First-principles data

Formula  Symmetry  Functional  Computed energy gap [eV]
TaVO5  Pm  DFT-PBE  0.66
Ba2Se6SnTi  P4/mmm  RPBE  0.00